[DFT (PBEsol)] Ti2PtNi2, (100) film, about 10 Å thick (on the ordered crystal's own axes), with Pd for the outermost Ni: WF = 4.03 eV
[DFT (LDA)] KPbBi(101̄0) slab (P6₃mc), d_slab = 12.0 Å: WF = 3.55 eV
[DFT (PBEsol)] LaNiRuGe₂(100) slab (I4̄m2), d_slab = 6.1 Å: WF = 3.72 eV
[DFT (PBEsol)] Ta₂MnFe(110) slab (P4/mmm), d_slab = 4.3 Å: WF = 4.51 eV
[MGGAC] CsCo₂P₂(100) slab (I4/mmm), d_slab = 5.5 Å: WF = 3.50 eV
[DFT (r2SCAN)] La2Rh2Pd (Immm), (100) surface, 4.6 Å film: WF = 2.97 eV
[TM] ZrPd₂Zn₂, slab cut parallel to the (100) plane, approximately 11 Å thick, indexed in the ordered unit cell, with Au on the outermost Pd sites: WF = 4.62 eV
[DFT (PBEsol)] Ba₄CuZn(110) slab (P4/mmm), d_slab = 11.3 Å: WF = 2.43 eV
[v2-sregTM] SrCaAg3 (Cmcm), (010) surface, 13.9 Å film: WF = 2.96 eV
[DFT (r2SCAN)] YNiSiN, slab cut parallel to the (100) plane, ~7 Å thick, indexed on the ordered crystal's axes: WF = 3.59 eV
[DFT (PBEsol)] Ta₆Zn₇(101̄1) slab (R3̄m), d_slab = 4.3 Å: WF = 4.25 eV
[BEEF-vdW] Ni3In (I4/mmm), (100) surface, 7.5 Å film: WF = 4.78 eV
[DFT (LDA)] Zr2Co2Sn (P4/mbm), (100) surface, 7.1 Å film: WF = 3.84 eV
[hybrid DFT (HSE06)] RhPd₂In₆(0001) slab (P3̄m1), d_slab = 10.8 Å: WF = 3.85 eV
[DFT (PBEsol)] NbMoN(100) slab (P4/nmm), d_slab = 9.2 Å: WF = 3.90 eV
[HISS] YCuP, slab cut parallel to the (112̄0) plane, approximately 8 Å thick, indexed in the ordered unit cell, with Co on the outermost Cu sites (remark: doubtful): WF = 3.72 eV
[BEEF-vdW] NbW₂S₄Te₂ (Cm), 2D sheet, 1 ML: WF = 5.56 eV
[hybrid DFT (HSE06)] Ta₂NbP, slab cut parallel to the (010) plane, ~14 Å thick, indexed on the ordered crystal's axes: WF = 4.48 eV
[DFT (PBEsol)] L12 DyAl₃(111) slab, d_slab = 9.7 Å: WF = 3.78 eV
[HSE12s] ZrTaIr2 (P4/mmm), (110) surface, 8.4 Å film: WF = 4.15 eV
[HSE12] Sc₃Pd₂(100) slab (P4/mbm), d_slab = 10.9 Å: WF = 3.49 eV
[mBEEF] Ir₂PdSi₂(100) slab (P4/mbm), d_slab = 14.0 Å: WF = 5.23 eV
[WC] Ti3Ni5 (P4/mmm), (110) surface, 6.5 Å film: WF = 3.90 eV
[DFT (PBEsol)] Al (R-3m), (0001) surface, 14.0 Å film: WF = 4.08 eV [measured: Al (phase not stated): work function = 4.25 eV (average of many determinations)]
[DFT (r2SCAN)] CuSbSe(100) slab (Pmn2₁), d_slab = 9.6 Å: WF = 4.72 eV
[r2SCAN+rVV10] Ti₂Si(101̄0) slab (P6₃/mmc), d_slab = 15.2 Å: WF = 4.26 eV
[mBEEF] Ti₆GaN, slab cut parallel to the (112̄0) plane, ~12 Å thick, indexed on the ordered crystal's axes: WF = 3.74 eV
[r2SCAN+SOC] Au₅Ag(101̄0) slab (P6̄2m), d_slab = 12.9 Å: WF = 4.95 eV
[DFT (LDA)] In₂Sn(110) slab (C2/m), d_slab = 8.4 Å: WF = 4.30 eV
[r2SCAN+SOC] HgSbAs(112̄0) slab (P3m1), d_slab = 21.8 Å: WF = 4.32 eV
[hybrid DFT (HSE06)] NbSn (Cmcm), (001) surface, 4.4 Å film: WF = 4.10 eV
[hybrid DFT (HSE06)] Mn3Pt (Pm-3m), (311) surface, 5.4 Å film (remark: doubtful): WF = 3.85 eV